{"compound": "(2×1) Si0.5Ge0.5(100) with one chlorine atom chemisorbed on each atom of the surface dimers", "system": "etch step (*GeCl)(*Si)2SiCl + HCl(g) → (*GeCl)(*Si)SiCl2 + *SiH (HCl breaking the Si-Si back bond), initial d(Si–Cl) = 2.05 Å, d(Si–Si) = 2.34 and 2.36 Å, d(Si–Ge) = 2.47 Å at the reacting Si, 2.36 Å bond cleaved, 1.22 nm² supercell", "method": "r²SCAN+rVV10", "remark": "one random arrangement of the alloy", "Si-Cl distance at the transition state (a bond that the reaction forms) [Å]": 2.80, "Si-H distance at the transition state (a bond that the reaction forms) [Å]": 1.69, "scissile Cl–H bond length in the transition structure [Å]": 1.82, "TS bond distance of the Si–Si bond cleaved in the reaction [Å]": 2.75, "ν_imag(TS) (lower bound) [cm⁻¹]": 481}